Simulation summary

When an intermediate of the gas-phase protolysis Rh(hfac)(CO)2 + N2H4 → Rh(NH2NH)(CO)2 + Hhfac (singlet, whose only reacting bonds are the old H-N and the new Rh-N; Hhfac: hexafluoroacetylacetone (enol), hfac: hexafluoroacetylacetonate) is calculated with r2SCAN-D4//ωB97X-D3(BJ) (remark: not checked against measurements), the enthalpy relative to the separated reactants at 298 K is 4.9 kJ/mol. When an O atom (in a molecule with no bond to the surface; bonded to C and Si; one of 3 alike) of intact adsorbed (3-aminopropyl)triethoxysilane on β-Si3N4 (0001) with surface densities of 6.0 nm⁻² for NH2 and 6.0 nm⁻² for NH (adsorbate coverage of 0.67 per nm²) is calculated with r2SCAN ΔSCF on r2SCAN+rVV10 geometries (remark: not checked against measurements), the core-level O 1s binding-energy shift (relative to O bonded to C and Si in gaseous APTES) is -0.62 eV, the initial-state part of the O 1s shift (relative to O bonded to C and Si in gaseous APTES) is 0.19 eV and the final-state (screening) part of the O 1s shift (relative to O bonded to C and Si in gaseous APTES) is -0.81 eV. We ran DFT (r2SCAN) on F at a Σ = 5 (001) twist boundary in fcc Cu (solute coverage of one atom per 0.64 nm²) (remark: only its sign was checked against measurements) and found that its free-surface minus interface segregation energy per solute atom (Rice-Wang, negative = embrittling), with the solute at its as-cleaved surface site is -1.46 eV and its change in ideal work of separation per area, solute remaining where cleavage leaves it is -0.37 J/m². When a neutral N atom on Si's site in clean Si(001)-2×1 with −1.5% in-plane biaxial strain (A = 2.29 nm² per surface cell) is calculated with rev-vdW-DF2//r2SCAN+rVV10 (remark: r2SCAN+rVV10 missed its lab check; includes a rearrangement of the surface), the E(top layer) − E(layer 9) is -2.08 eV, the layer-9-to-layer-3 segregation energy, inter-row position, negative values favour segregation is 0.06 eV, the segregation energy from the ninth to the third atomic layer (under a dimer row), negative if favourable is -1.37 eV, the segregation energy from the ninth to the fourth atomic layer (between the dimer rows), negative if favourable is 0.00 eV, the segregation energy from layer 9 to layer 4 (beneath a dimer row), negative if favorable is -1.28 eV and the segregation energy to the 6th atomic layer from the 9th (negative = energetically favored) is -0.13 eV. We ran r2SCAN+rVV10 on the reaction Sn(NMe2)4 → Sn(NMe2)3* + NMe2* (dissociative adsorption) on bare α-quartz SiO2(0001), closed by siloxane bridges (A = 1.44 nm² per surface cell) (remark: this method missed its lab check on barriers; may be largely strain) and found that its E_a from the adsorbed state is 3.42 eV, its energy of the transition state above the separated reactants is 2.76 eV and its maximum uphill energy along the reaction pathway, from any state to any later one is 3.42 eV. When the reaction O-H* + SnCl4 → O-SnCl3* + HCl (first ligand exchange) on hydroxylated monoclinic-phase HfO2(-111) at 2.3 terminal plus 2.3 bridging OH per nm² (in-plane supercell area of 1.31 nm²) is calculated with RPBE//r2SCAN+rVV10 (remark: not checked against measurements), the initial-state adsorption energy ΔE_ads (negative if energetically favourable) is 0.08 eV, the energy of reaction ΔE_r (reactants and products both separated) is 0.73 eV, the final-state energy with the by-product desorbed, referenced to the isolated reactants (best site found) is 0.42 eV, the reaction energy from isolated reactants to adsorbed products (before desorption) is 0.81 eV and the desorption energy of the gas-phase product is -0.08 eV. When an isolated AlN(10-10) slab of 6 cation planes built from the P6_3mc wurtzite phase (bare 3×2 supercell of 92 Å² with 1 Sc substituting for Al, dopants in cation layer 2 from the surface) is calculated with r2SCAN+rVV10 (remark: not checked against measurements; the k-mesh can miss a band edge), the ionisation energy I for the face near the dopant sites is 5.74 eV, the IE (face away from the dopants) is 5.85 eV, the dopant-side electron affinity is 2.60 eV, the depth of the conduction band minimum below the vacuum level of the far face is 2.71 eV and the computed band gap E_g (counting any surface states) is 3.1 eV. When an In atom (bonded to 6 O; to 5 O without the defect; 3.85 Å from the defect) at interstitial H (charge -1; as a hydroxyl; nearest metals Zn at 2.4 Å, Zn at 2.4 Å, Zn at 2.4 Å, Zn at 2.4 Å and In at 2.5 Å) in amorphous In-Zn oxide (In:Zn = 1:2) is calculated with DFT (r2SCAN) (remark: such values missed their lab check, which had only other elements; a learned potential made the glass; it may ionize in a larger cell; metals trap two of the electrons, and in HSE06 such forms are almost never as stable as charge +1), the C_Q (e²qQ/h) of ¹¹⁵In is -167 MHz and the electric field gradient asymmetry parameter is 0.85. We ran rev-vdW-DF2 on a 6-layer stack of BN in Ab Ca Ab Bc Ca Ab stacking (bottom-up stacking notation, uppercase anions) (remark: not checked against measurements) and found that its cell parameter a (kept at the isolated-layer value) is 2.509 Å, its electrostatic potential difference (vacuum above minus vacuum below) is 425.0 mV and its perpendicular 2D polarization P_⊥ (positive from bottom to top) is 3.763 pC/m. When one B atom captured by the O monovacancy in tetragonal IrO2 in P4_2/mnm (B with 3 O in its coordination shell, host Ir pushed out of the lattice sites) is calculated with DFT (r2SCAN) (remark: not checked against measurements), the binding energy E_b between the vacancy and the B interstitial (zero-point vibrations omitted, positive if binding is favourable) is 0.59 eV and the E_b of interstitial B to the vacancy (with ZPE, E_b > 0 for attraction) is 0.61 eV. We ran ωB97X-D3(BJ) on the exit-channel complex of the protolysis RhCl(CO)2(g) + HBr(g) → RhBr(CO)2(g) + HCl(g) (2S+1 = 1) and found that its length of the Rh–Cl bond that is cleaved in the reaction is 2.45 Å, its MBO of the Rh–Cl bond that breaks in the reaction is 0.41, its length of the H–Br bond that is cleaved in the reaction is 2.25 Å, its MBO of the H–Br bond that breaks in the reaction is 0.12, its Rh–Br distance (bond formed in the reaction) is 2.46 Å and its Mayer bond index of the Rh-Br bond that the reaction creates is 0.66. When surfaceward diffusion of O at C49-TiSi2(021) (Si termination) (axes a < c < b, the most weakly bound atom of an adsorbed layer of 4.9 O atoms/nm² (4 per cell), with the others left on the surface, from its most stable site up to 2.37 Å deep to that on the surface) is calculated with r2SCAN+rVV10 on rescaled rev-vdW-DF2 geometries (remark: not checked against measurements; the real surface would probably be partly covered by its own adatoms), the effective barrier for the overall process, ZPE not included is 0.29 eV. We ran HSE06 at r2SCAN's lattice on a Fe_Ga-Si_Ga pair in GaN (charge 0, C1 symmetry, local vibrational mode: the 3rd highest of 8, mainly a stretch of N-Si) (remark: may lie within the host's longitudinal optical band) and found that its harmonic frequency is 772 cm^-1. When an O atom (bonded to 3 In and 1 Zn; 2.78 Å from the defect) at interstitial H (charge -1; as a hydroxyl; nearest metals In at 2.4 Å, In at 2.6 Å, Zn at 2.6 Å, Zn at 2.8 Å and Ga at 2.9 Å) in InGaZnO4 quenched into the amorphous state at 270 K ps⁻¹ is calculated with DFT (r2SCAN) (remark: not checked against measurements; a learned potential made the glass; it may ionize in a larger cell; metals trap two of the electrons, and in HSE06 such forms are almost never as stable as charge +1; includes a lasting rearrangement of the glass; without the cell's charged background, about 0.2 eV higher per unit of positive charge; with the core hole its sign may differ), the initial-state O 1s core-level binding energy shift relative to the O average in the defect-free film is -0.27 eV and the O 1s BE shift (initial state only, same atom, defective minus pristine) is 0.11 eV. When gaseous TaCl(NMe2) (name: chloro(dimethylamido)tantalum) is calculated with binary-encounter-Bethe (BEB) theory on G0W0 levels//ωB97X-D3(BJ) (remark: not checked against measurements; a ground state's spin is unsure; spin-contaminated), the electron-impact ionisation rate coefficient for Maxwellian electrons at kT = 2 eV is 1.9e-15 m³/s, the electron-impact ionisation rate coefficient for Maxwellian electrons at kT = 3 eV is 9.2e-15 m³/s, the electron-impact ionisation rate coefficient for Maxwellian electrons at kT = 5 eV is 4e-14 m³/s and the electron-impact ionisation rate coefficient for Maxwellian electrons at kT = 10 eV is 1.6e-13 m³/s. When an O atom (bonded to 1 In and 3 Zn; 3.86 Å from the defect) at interstitial H (charge +1; as a hydroxyl; nearest metals Zn at 2.4 Å, Zn at 2.5 Å, Zn at 2.5 Å, Zn at 2.7 Å and In at 3.2 Å) in amorphous In-Ga-Zn oxide (In:Ga:Zn = 1:1:4) is calculated with LAK on r2SCAN geometries (remark: such values missed their lab check; a learned potential made the glass; the sign means little, as η is near 1), the oxygen-17 quadrupolar coupling C_Q is 0.90 MHz.